First-principles data

a Ge vacancy near the interface of SiO2 on Si0.75Ge0.25(001) strained to Si, 2.1 Å into the Si0.75Ge0.25 from interface 1, at a site bonded to 1 Ge + 3 Si by DFT-HSE06 (remark: one site in one model; the defect moves or rebonds away from this site; its rebonding leaves an atom further out short of a bond) => maximum Hirshfeld spin moment on a single atom (Si), charge state -1 0.56 Bohr magnetons